Calculated properties

## nitrided SiO2 on 4H-SiC(11-20), Si atom (bonded to 4 O at 1.60 to 1.64 Å; 6.1 Å from the defect's centre; 3.5 Å into the amorphous SiO2 from the other interface) at interstitial H (charge +1; 3.1 Å into the amorphous SiO2 from the interface) in a stack
hybrid DFT (HSE06) results
remark: one small model of the interface
net charge on Si from ground-state IAO population analysis: 1.86 e

## a-InGaO (In:Ga = 3:1), In atom (with a share of the trapped electrons; neighbours O at 2.05, 2.22, 2.23, 2.39 and 2.42 Å; nearest metal In at 2.95 Å; 4.48 Å from the defect) at interstitial H (charge -1; as a hydroxyl; nearest metals Ga at 2.3 Å, In at 2.7 Å, In at 2.8 Å, In at 2.9 Å and In at 3.1 Å)
DFT (r2SCAN) results
remark: a learned potential made the glass; metals trap two of the electrons, and in HSE06 such forms are almost never as stable as charge +1; includes a lasting rearrangement of the glass
defect-induced increase in the s-electron population of the atom's sphere: 0.06

## Pd2 adsorbed on single-layer 1T-SnS2, most stable structure located, not reacted with the substrate
r²SCAN+rVV10 results
remark: this method missed its lab check; rests on an intact structure that is metastable against reacting with the surface; the flat form isn't level
island binding energy per atom with respect to well-separated adatoms (> 0 if bound): -0.31 eV
E_(N−1) + E_1 − E_N (adsorbed clusters and isolated adatom): -0.63 eV
E_b/n relative to isolated gas-phase atoms (positive = bound): 3.27 eV

## amorphous In-Ga-Zn oxide (In:Ga:Zn = 5:1:3), Ga atom (bonded to 4 O; 3.75 Å from the defect) at interstitial H (charge -1; as a hydroxyl; nearest metals Zn at 2.6 Å, Zn at 2.6 Å, In at 2.6 Å, In at 2.6 Å and Ga at 2.7 Å)
DFT (r2SCAN) results
remark: such values missed their lab check; a learned potential made the glass; metals trap two of the electrons, and in HSE06 such forms are almost never as stable as charge +1; includes a lasting rearrangement of the glass
C_Q(⁷¹Ga): 24.3 MHz
quadrupole asymmetry parameter η: 0.41

## cubic Al (space group Fm-3m, no. 225), Cu dissolved
optB86b-vdW on r²SCAN geometries results
remark: the same calculation in r2SCAN missed its lab check on differences between solutes
equilibrium activation energy for diffusion by the vacancy mechanism, relative to its most stable site: 1.08 eV

## monoclinic HfO2 (space group P21/c), In on Hf's site next to Nb on Hf's site, charge +1, spin 1/2, about C1 symmetry, nucleus: O with 3 Hf at 2.04 to 2.19 Å, 2.71 Å from the atom with the most spin
DD-PBE0 on HSE06 geometries results
¹⁷O A_iso: -10.2 MHz
A_dip(¹⁷O) (A∥ = A_iso + 2A_dip): -10.5 MHz
Voronoi atomic spin population ρ: 0.060 electrons

## P-4m2 phase of InAlP2 in which germanium substitutes for 12.5% of the indium atoms (1.4×10²¹ dopants per cm³), atomically ordered alloy, neutral dopants on a regular lattice, r2SCAN cell of the dopant-free crystal, SOC off
TASK on r²SCAN geometries results
remark: not checked against measurements
doping-induced valence band edge shift (aligned at the host cores): -0.054 eV
Bloch spectral weight of the VB edge: 96 %
Ge character at the top of the valence band: 0.6 %
valence band edge spin splitting (minority minus majority): 0.031 eV
ΔE_C on doping (host-core aligned): -0.119 eV
unfolded spectral weight of the conduction band minimum: 95 %

## cubic ordered Mg0.25Zn0.75Se (space group P-43m, no. 215), substitutional aluminum on the magnesium site (Al_Mg), atomically ordered alloy, each species in equilibrium with its pure elemental phase
r²SCAN with HSE06 band edges results
remark: not checked against measurements
formation energy with the Fermi level at midgap: 0.62 eV
q minimizing the formation energy E_f(q) at E_F = E_g/2 above the VBM: 1 e

## hexagonal TaN (space group P-6m2, no. 187), P_i migration, P on the N site with that atom kicked out in the ground state, at the highest saddle point for 3D diffusion, where P has 2 N and 3 Ta neighbors
DFT (r2SCAN) results
shortest P-N interatomic distance: 1.77 angstrom
shortest P-Ta interatomic distance: 2.11 angstrom
distance from P to the nearest ideal N lattice site: 1.49 angstrom
P jump distance: 1.64 angstrom

## reaction Rh(C2H4)2(acac)* → Rh(C2H4)2* + acac* on Rh(111) precovered with 10.2 H per nm², 1.57 nm² cell, acac: acetylacetonate
RPBE//rev-vdW-DF2 results
transition-state destabilisation relative to the clean surface, both energies referenced to the gas (positive = less stable): 0.43 eV

## the aqueous cleavage of the Si-N bond of Si(NH2)(OH)2-NHSiH3 (a cluster model of silicon nitride) by HO2⁻ (keeping its O-O bond), 3 further explicit waters, etchant at 1 mol/L, associative path
ωB97M-V/C-PCM//B3LYP-D4 results
remark: this method missed its lab check; the change with temperature is unreliable; a deeper minimum may come first, from which it would be higher; ωB97M-V's Si-N barriers are far below those from measured etch rates
log10(k_Eyring/s⁻¹) per bond at 80 °C with 1 mol/L etchant: 5.4

## cubic C (space group Fd-3m, no. 227), substitutional oxygen paired with substitutional magnesium (O_C–Mg_C), charge +1, spin 3/2, about Cs symmetry, nucleus: Mg with 1 O at 1.72 Å and 10 C at 1.87 to 2.58 Å, part of the defect, 2.35 Å from the atom with the most spin
DD-PBE0 on HSE06 geometries results
remark: the ground state is unsure; the isotropic part lacks core polarization
²⁵Mg Fermi contact term a_iso: 5.93 MHz
axial component b of the ²⁵Mg hyperfine tensor (A_∥ = A_iso + 2b): 1.56 MHz

## m-HfO2(001)/a-SiO2 heterostructure, O atom (bonded to 4 Hf at 2.14 to 2.31 Å; 2.3 Å from the defect's centre; 5.2 Å into the monoclinic HfO2 from the interface) at an O vacancy (charge +1; spin moment 1 μB; 5.9 Å into the monoclinic HfO2 from the interface) in a stack
HSE06 ΔSCF results
remark: atoms' shifts narrowly missed their lab check; one small model of the interface; the mean of any spin-split line
O 1s core-level shift (CLS) referenced to the mean binding energy within the m-HfO2 in the absence of the defect: 0.74 eV

## a shorted capacitor of polar (Pca21) Hf0.5Zr0.5O2 (111) between Ru(0001) electrodes, 6 cation planes thick, ordered alloy, hcp Ru strained to fit the film, abrupt single-domain model, polarization counted from cubic fluorite, with Mg in place of all the outermost cations and 1 O removed for each outermost cation at its top interface, polarized toward the top interface
LDA on r²SCAN+rVV10 geometries results
remark: the same calculation in HSE06 missed its lab check
electron barrier height for polarization directed away from the interface: 1.41 eV
electron barrier Φ_e at the interface with positive bound polarization charge: 1.91 eV
φ_Bp at the interface where P points from the electrode into the film: 2.48 eV
p-type Schottky barrier with polarisation pointing towards the interface: 1.97 eV

## amorphous InGaZnO4 with an amorphous SiO2 overlayer, O atom (bonded to 1 H at 1.03 Å and 2 Si at 1.72 to 1.74 Å; bonded to the added H; 3.4 Å into the amorphous SiO2 from the interface) at interstitial H (charge +1; 4.1 Å into the amorphous SiO2 from the interface) in a stack
HSE06 ΔSCF results
remark: atoms' shifts narrowly missed their lab check; one small model of the interface
defect-induced shift in the O 1s binding energy of the same atom: 3.19 eV

## InGaZnO4 with an amorphous structure, O atom (neighbours Zn at 1.94 Å (which has 3 O), Ga at 1.97 Å (5 O), Zn at 2.10 Å (5 O), In at 2.20 Å (6 O); 3.04 Å from the defect) at an O vacancy with one H 3.5 Å away (charge 0; as H on metal; the missing O was bonded to 1 In, 1 Ga and 2 Zn; the metals nearest to the vacant site are Zn at 1.6 Å, Ga at 2.1 Å, Zn at 2.2 Å, Zn at 2.2 Å and Zn at 3.6 Å)
DFT (r2SCAN) results
remark: a learned potential made the glass; this form is never the stable one in HSE06
s contribution to the local spin moment in the PAW sphere: 0.002 electrons
p contribution to the atom's net spin in its projector augmented-wave (PAW) sphere: 0.034 electrons

## non-crystalline In–Ga–Zn oxide with [In]:[Ga]:[Zn] = 2:3:1, In atom (bonded to 6 O at 2.08 to 2.47 Å), quenched structure 3, no defects
HSE06 on r²SCAN geometries results
remark: such values missed their lab check, which had only other elements; a learned potential made the glass
nuclear quadrupole interaction constant C_Q(¹¹⁵In): -92 MHz

## (2×1)-reconstructed Si0.5Ge0.5(100) surface with each dimer atom terminated by one hydrogen atom, etch step (*Ge)2(*SiH)Ge• + CCl4(g) → (*Ge)2(*SiH)GeCl + CCl3(g) (the dangling bond taking Cl from CCl4), cell area 1.22 nm²
HSE06-D3(BJ)//r²SCAN+rVV10 with a ωB97M-V cluster correction results
remark: not checked against measurements; one random arrangement of the alloy
E_ads = E(surface + reactant) − E(surface) − E(reactant): -0.30 eV
ΔE (separated reactants → separated products): -0.83 eV
E(adsorbed products) − E(separated reactants): -1.11 eV
desorption energy of the gas-phase product: 0.27 eV

## a free-standing (101) film of 8 cation layers cut from polar orthorhombic (Pca21) Hf0.5Zr0.5O2, polar axis c, Hf and Zr in alternate planes, with 1 × (O replaced by 2 Cl) on each face per 37 Å² cell
r²SCAN+rVV10 results
remark: not checked against measurements; includes the effect of the field from its faces' net charge; it may have no barrier to the lower form; only metastable
excess stress per surface in the direction of the 5.04 Å cell edge (positive values tensile): -2.36 N/m
excess stress per surface transverse to the 5.04 Å cell edge (positive values tensile): 0.23 N/m
absolute in-plane excess shear stress per surface parallel to the 5.04 Å cell edge: 0.35 N/m

## P-4m2 phase of GaAlAs2 in which carbon substitutes for 12.5% of the aluminum atoms (1.4×10²¹ dopants per cm³), atomically ordered alloy, neutral dopants on a regular lattice, r2SCAN cell of the dopant-free crystal, SOC off
DFT (r2SCAN) results
remark: not checked against measurements
doping-induced valence band edge shift (aligned at the host cores): 0.012 eV
Bloch spectral weight of the VB edge: 95 %
C character at the top of the valence band: 1.2 %
valence band edge spin splitting (minority minus majority): 0.011 eV
ΔE_C on doping (host-core aligned): -0.095 eV
unfolded spectral weight of the conduction band minimum: 91 %

## bare zinc-blende ZnS(110), C atom (bonded to 3 H and C; one of 2 alike) of intact adsorbed acetylacetone (enol), coverage 0.82 per nm²
PBEsol ΔSCF on r²SCAN+rVV10 geometries results
remark: its lab check passed, but had no case like this
binding energy E_b of the carbon 1s level with respect to the vacuum level of the surface without adsorbates (calibrated to one measured line): 291.05 eV

## gas-phase abstraction Al(CH3CH(CH3)O)(CH3)2 + NH2 → Al(CH3CH(CH3)O)(CH2)(CH3) + NH3
transition-state theory with Eckart tunneling on ωB97M-V//ωB97X-D3(BJ) results
remark: overstated, as the saddle lies below the reactants
log10 of the fraction of collisions leading to reaction at 100 °C (high-pressure limit): -2.6
log10 of the fraction of collisions leading to reaction at 200 °C (high-pressure limit): -3.1
log10 of the fraction of collisions leading to reaction at 300 °C (high-pressure limit): -3.4
log10 of the fraction of collisions leading to reaction at 400 °C (high-pressure limit): -3.6

## H interstitial in amorphous In-Sn-Zn-O (In:Sn:Zn = 4:1:1), S4 (150-atom structural model)
HISS results
remark: a learned potential made the glass; the activation energy is too high, to judge by measurements on In-Ga-Zn oxides
migration energy for long-range transport measured from the global-minimum site, charge state +1: 1.19 eV

## interstitial H in amorphous In-Ga-Sn-Zn oxide (In:Ga:Sn:Zn = 2:1:1:2), mean over samples
HSE06 (relaxed in HSE06) + transition-state theory with r²SCAN prefactors results
remark: a learned potential made the glass; the activation energy is too high, to judge by measurements on In-Ga-Zn oxides
log10 defect diffusivity (cm²/s), 100 °C, E_F at conduction band minimum, trapping at q = -1: -18.6
log10 defect diffusivity (cm²/s), 200 °C, E_F at conduction band minimum, trapping at q = -1: -14.9
log10 defect diffusivity (cm²/s), 300 °C, E_F at conduction band minimum, trapping at q = -1: -12.5
log10 defect diffusivity (cm²/s), 400 °C, E_F at conduction band minimum, trapping at q = -1: -10.8

## a-InZnO (In:Zn = 1:5), O atom (neighbours Zn at 2.11 Å (which has 5 O), In at 2.15 Å (5 O), In at 2.19 Å (6 O), In at 2.25 Å (6 O)), defect-free, quenched sample 1, rearranged to a lower-energy structure, broadened by 1 eV, energy axis aligned to the experimental ZnO peak
r²SCAN with half a core hole results
remark: not checked against measurements; a learned potential made the glass
absolute height of the 1st of 3 peaks in the oxygen K-edge absorption spectrum: 1.11 Mb
oxygen K-edge photoabsorption cross section at peak 2 of 3: 1.00 Mb
O K-edge absorption cross section at the 3rd of 3 peaks: 0.72 Mb

## bare (111) slab of bixbyite-phase In2O3, Cl atom (bonded to Hf; one of 3 alike) of intact adsorbed HfCl4, adsorbed at a surface density of 0.56 × 10¹⁴ per cm²
r²SCAN on r²SCAN+rVV10 geometries results
remark: partly dissociated, with a bond stretched by over 18%; at best metastable, as a reacted form is lower
Bader atomic charge q(Cl) in the electronic ground state: -0.62 e
Bader atomic charge q(Cl) in the core-hole final state, hole charge counted: 0.09 e
screening electrons gained by the adsorbate with the core hole (Bader count, which overstates charge transfer): 0.17
highest minus lowest initial-state Cl 2p3/2 core-level shift (CLS) among like atoms: 0.07 eV

## gas-phase ligand exchange Rh(EtCp)(CO)2 + AlH3 → RhH(CO)2 + AlH2(EtCp)
ωB97X-D3(BJ) results
TS entropy at 298 K and 1 bar relative to separated reactants (singlet pathway, step 1 of 2): -163.2 J/(mol K)
ZPE(TS) − ΣZPE(separated reactants) for step 1 of 2 on the singlet path: 5.4 kJ/mol

## Si3H8* dissociating to SiH3SiH2SiH2* + H* on Ni/Si-terminated NiSi(111) at 1.9 acac/nm², 1.54 nm² cell, acac: acetylacetonate
optB88-vdW//rev-vdW-DF2 results
remark: the same calculation in rev-vdW-DF2 missed its lab check on clean surfaces' barriers; the clean surface's cell may differ in width; it binds differently on the clean surface
transition-state destabilisation relative to the clean surface, both energies referenced to the gas (positive = less stable): 0.24 eV

## hydroxylated monoclinic ZrO2(-111), with 4.5 bridging OH per nm², surface O atom (bonded to H and Zr, and to Ga of the adsorbate; accepting an H bond from O; 0.4 Å above the adsorbate-free surface's top heavy atom) beside intact adsorbed GaMe3, coverage 0.75 per nm²
r²SCAN ΔSCF on r²SCAN+rVV10 geometries results
remark: its lab check passed, but had no case like this; a bond of the surface opens
binding energy E_b of the oxygen 1s level with respect to the vacuum level of the surface without adsorbates (calibrated to one measured line): 536.14 eV
XPS chemical shift of O 1s from the substrate component: 1.48 eV
initial-state contribution to the O 1s core-level shift relative to the substrate peak: 0.44 eV
final-state contribution to the O 1s core-level shift relative to the substrate peak: 1.04 eV

## the product complex of the gas-phase ligand exchange MoH3Cl2 + AlH3 → MoH4Cl + AlH2Cl, doublet
PBE0-D3(BJ)//ωB97X-D3(BJ) results
remark: not checked against measurements
ΔH(298 K) relative to separated reactants: -198.3 kJ/mol

## a-SiO2 terminated by OH at an areal density of 4.1 nm⁻², band of the rock of CH2 bonded to C and N (the lower in wavenumber of 2 such; 2 modes per cell) at the reacting site after the step O-H* + SiMe3(NC4H8) → O-SiMe2(NC4H8)* + CH4, 1.5 nm² surface cell
r²SCAN+rVV10 results
remark: not checked against measurements; one small patch, and a learned potential made the glass; the product may have lower forms
per-cell infrared absorption intensity for light polarized normal to the surface: 0.4 km/mol

## ZrSi2 (space group Cmcm), Hf on Zr's site, rich limits set by the pure elements or spontaneous vacancies, ignoring other compounds
PBEsol on r²SCAN geometries results
remark: not checked against measurements
dissolution energy of Hf from bulk Hf (Zr-rich): 0.29 eV
dissolution energy of Hf from bulk Hf (Si-rich): -1.99 eV